DFT results

Task: estimate the r2SCAN+D3(BJ) result for a 2D slab of AlSb (space group R$\bar{3}$m, #166) (2-layer slab).
Answer: work function 4.22 eV
As measured, AlSb (zincblende, F-43m) has a work function of 4.86 eV.

Q: What does GGA-PBE give for a (010) slab of MnP-type PtGe (space group Pnma, #62) (film thickness 7.4 Å)?
A: The work function is 4.76 eV.

Q: What does GGA-PBEsol give for a (10$\bar{1}$0) slab of RuCu (space group R$\bar{3}$m, #166) (film thickness 6.0 Å)?
A: The work function is 4.78 eV.

Task: estimate the revPBE result for the (0001) surface of hcp Cu (space group P63/mmc) (8.2 Å film).
Answer: work function 4.61 eV
In the lab, Cu (phase not stated) shows a work function of 4.48 eV (mean of literature values, surface cleanliness less certain).

Task: estimate the r²SCAN result for the (110) surface of cubic Mn3Ga (space group Fm-3m) (4.0 Å film) (remark: not the ground state; doubtful).
Answer: work function 4.82 eV

Q: What does r²SCAN give for a 2D slab of 1T-TiSe$_{2}$ (2-layer slab)?
A: The work function is 5.48 eV.

Task: estimate the GGA-PBEsol result for a (100) slab of MnFe$_{5}$ (space group P2/m, #10) (film thickness 9.6 Å) (remark: doubtful).
Answer: work function 4.17 eV

Task: estimate the GGA-PBEsol result for a (100) slab of rutile VO$_{2}$ (space group P4$_{2}$/mnm, #136) (film thickness 6.8 Å).
Answer: work function 5.68 eV
In the lab, VO2 (P21/c) shows a work function of 4.81 eV.

Task: estimate the GGA-PBEsol result for a (010) slab of AgInSn (space group Amm2, #38) (film thickness 5.2 Å).
Answer: work function 4.14 eV

Task: estimate the r2SCAN+rVV10 result for a sheet of ScGe2SbS5 (space group P3m1) (2 layers) (remark: doubtful).
Answer: work function 6.72 eV

Task: estimate the r²SCAN result for a film with its surfaces parallel to the (0001) planes of TaMo$_{4}$ (approx. thickness: 14 Å, orientation: {111} (parent cubic basis)).
Answer: work function 3.97 eV

Q: What does GGA-PBE give for a (0001) slab of WRh$_{3}$ (space group P6$_{3}$/mmc, #194) (film thickness 4.3 Å)?
A: The work function is 4.87 eV.

Task: estimate the WC result for the (010) surface of ScInN2 (space group C2/m) (8.0 Å film).
Answer: work function 3.98 eV

Q: What does DFT-LDA give for a (100) slab of NiCu$_{4}$ (space group C2/m, #12) (film thickness 3.6 Å)?
A: The work function is 5.20 eV.

Q: What does GGA-PBEsol give for the (110) surface of RuIrNiCu (space group Pmm2) (6.5 Å film)?
A: The work function is 5.18 eV.

Q: What does rev-vdW-DF2 give for the (001) surface of MnP-type PdGe (space group Pnma) (6.3 Å film)?
A: The work function is 4.50 eV.